First-principles data

KNi3InS2 in R-3m by r2SCAN -> net spin moment 0.00 Bohr magnetons per atom
orthorhombic CsZnAs in Cmce, orthorhombic by r²SCAN+rVV10 -> net spin moment 0.00 Bohr magnetons per atom